{"formula": "freestanding (101)-oriented HfO₂ thin film 4 cation layers thick, cut from the ferroelectric orthorhombic Pca2_1 phase", "case": "spontaneous polarization along c, positive termination takes up 1 OH⁻ and negative termination 1 H⁺, both per 36 Å²", "xc": "LDA on r2SCAN+rVV10 geometries", "remark": "not checked against measurements; sensitive to the arrangement of H", "electron potential energy in vacuum outside the positive polar surface minus that outside the negative one [eV]": -0.15}
{"formula": "freestanding (100)-oriented Hf₀.₅Zr₀.₅O₂ thin film 8 cation layers thick, cut from the ferroelectric orthorhombic Pca2_1 phase", "case": "c-axis polarization, alternating hafnium and zirconium planes, H₂O uptake of 2 per 26 Å² per side", "xc": "r2SCAN on r2SCAN+rVV10 geometries", "remark": "not checked against measurements; sensitive to the arrangement of H", "electron potential energy in vacuum outside the positive polar surface minus that outside the negative one [eV]": -0.43}